ωB97M-V/C-PCM//B3LYP-D4 gives Si–O bond cleavage in Si(OSiH3)(OH)2-OH (SiO2 cluster model) by two HF molecules in aqueous solution (with 3 extra water molecules treated explicitly, 1 mol L⁻¹ preassembled etchant, via an associative pathway) (remark: this method missed its lab check) a Gibbs energy of the third transition state relative to the separated reactants (Si-O breaks and H transfer, 25 °C) of 30.3 kJ/mol and a Gibbs energy of the product complex relative to the separated reactants (25 °C) of -0.1 kJ/mol.
HSE06 ΔSCF on r²SCAN geometries gives a Zn atom (with a share of the trapped electrons; neighbours O at 1.90, 1.93, 1.96 and 2.20 Å; nearest metal Zn at 2.92 Å; 2.23 Å from the defect) at an O vacancy (charge 0; the missing O was bonded to 2 In and 2 Zn; nearest metals Zn at 2.1 Å, Zn at 2.2 Å, In at 2.3 Å, In at 2.6 Å and Zn at 3.3 Å) in a-In-Zn-O (cation ratio In:Zn = 1:2) (remark: not checked against measurements; a learned potential made the glass) a core-level Zn 2p binding-energy shift (relative to its element's mean in the defect-free film) of 0.08 eV.
DD-PBE0 on HSE06 geometries predicts that a Mo atom occupying a Ge lattice site in rutile germanium dioxide (P4_2/mnm) (charge 0, spin 1, about D2h symmetry, nucleus: Ge with 6 O at 1.86 to 1.91 Å, 3.47 Å from the atom with the most spin, mean of 4 alike) (remark: the isotropic part lacks core polarization) has an isotropic ⁷³Ge hyperfine coupling a of -6.21 MHz and an axial ⁷³Ge hyperfine coupling b (A∥ = a + 2b) of -0.25 MHz.
rev-vdW-DF2 gives outward diffusion of Cl at the Rh(111) surface (1.8 Cl atoms/nm², from its most stable site 2.15 to 4.3 Å deep to that on the surface) (remark: not checked against measurements; metastable, as a structure with a displaced host atom lies over 1 eV lower; only for the fall into a nearer minimum, so the whole way out may be far slower; the saddle leads to a state with a displaced host atom) a rate prefactor (300 °C) of 7.7e+12 s⁻¹.